DFT results

Compound & Case & Functional & Remark & Product Si-O bond length (new bond) [Å] & Shorter of the two new O-H bond lengths in the product [Å] & new O–H bond length in the final state, longer of the two [Å] \\
\hline
non-crystalline SiO$_2$ with free OH at an areal density of 1.4 nm⁻² & etch step (*O)3Si(OH) + H2O(g) → (*O)2Si(OH)2 + *OH (H2O breaking the Si-O back bond, with a neighbouring group of the surface as the proton's relay), at the Si that starts bonded to O at 1.62, O at 1.63, O at 1.65 and O at 1.66 Å, whose 1.63 Å bond breaks, 1.45 nm² cell & r2SCAN+rVV10 & one patch of a glass that a learned potential made; one site of one small amorphous model; other bonds change too; the surface is metastable, as it has a lower form & 1.60 & 0.96 & 0.96 \\